Calculated properties

Calculations on orthorhombic vanadium tungsten molybdenum germanide VWMoGe$_6$ [#42] with r2SCAN+rVV10 (remark: doubtful: it includes the strain energy of another functional's geometry) yield a formation energy from the elements of -0.05 eV atom⁻¹.
Calculations on hexagonal Cr-Rh compound CrRh$_5$ [#189] with MACE-MPA-0 (machine-learned potential) yield a formation energy from the elements of -0.06 eV atom⁻¹.
Calculations on tetragonal Mg-Sc-Ru compound Mg$_3$Sc$_4$Ru [#123] with PET-OMat-S (machine-learned potential) yield a formation energy from the elements of -0.20 eV atom⁻¹.
Calculations on alpha-zinc orthovanadate with r2SCAN+D3(BJ)-ATM yield a formation energy from the elements of -2.16 eV atom⁻¹.
Calculations on monoclinic hafnium platinum germanide Hf$_2$PtGe$_2$ [#12] with r²SCAN yield a formation energy from the elements of -0.81 eV atom⁻¹.
With LDA, we obtain for rhombohedral tin mercury selenide SnHgSe$_2$ [#160] (remark: doubtful: it includes the strain energy of another functional's geometry) a formation energy from the elements of -0.16 eV atom⁻¹.
With r²SCAN, we obtain for tetragonal yttrium ruthenium iridium silicide YRuIrSi$_2$ [#119] a formation energy from the elements of -1.12 eV atom⁻¹.
With r²SCAN, we obtain for hexagonal barium tin oxide BaSn$_3$O$_4$ [#190] a formation energy from the elements of -1.86 eV atom⁻¹.